DFT results

When Fe₅W [P4/mmm, no. 123] is calculated with r2SCAN, the mean atomic volume is 12 Å3/atom.

When FeRuS2 [P-4m2] is calculated with r2SCAN+SOC, the MCA constant is -0.77 MJ/m³ and the anisotropy energy E_ani is -0.34 meV per magnetic atom.

When Cu₃Pd₁₂Cr [P4/mmm, no. 123] is calculated with r2SCAN, the electronic DOS at the Fermi energy is 1.15 per eV per atom.

We ran r2SCAN+U on MoNdBa₂O₆ [C2/m, no. 12] and found that its O 2p orbital occupancy per atom is 5.0 and its occupied O 2p band centre relative to the VBM is -3.28 eV.

When AlIr₂NbLa [I-4m2, no. 119] is calculated with r2SCAN, the absorption cross section per unit volume of a small sphere in water from 400 to 700 nm is 13 μm²/μm³ and the absorption cross section per unit volume of a small sphere in water from 700 to 1350 nm is 5.9 μm²/μm³.

We ran r2SCAN+rVV10 on C8H8N2Se [P21/c] and found that its hole effective mass at 13 degrees from the direction perpendicular to the ab plane is 3.6 mₑ, its effective hole mass parallel to b is 7.6 mₑ and its m_h* (13° from a) is 40 mₑ.

We ran r2SCAN+U+rVV10 on caesium tetraiodoferrate(III) [P2₁/c, no. 14] and found that its C46 is 0.6 GPa.

When PtCoVNb [Pmmm, no. 47] is calculated with r2SCAN, the Pt 5d orbital occupancy per atom is 8.8 and the occupied Pt 5d band center relative to the Fermi level is -4.42 eV.